We ran r2SCAN on rhombohedral Ag3WO3F3 (R3) and found that its EFG Vzz (W) is 21.1 ×10²¹ V/m², its EFG asymmetry parameter η at the W site is 0.00, its EFG Vzz (O) is 0.51 ×10²¹ V/m², its EFG asymmetry parameter η at the O site is 0.99, its absolute value of the nuclear quadrupole coupling constant of oxygen is 0.317 MHz and its highest O NQR frequency is 0.084 MHz.

We ran r2SCAN on monoclinic Ta4In (C2/m) and found that its absorption cross section per unit volume of a small sphere in water from 400 to 700 nm is 12 μm²/μm³ and its absorption cross section per unit volume of a small sphere in water from 700 to 1350 nm is 4.3 μm²/μm³.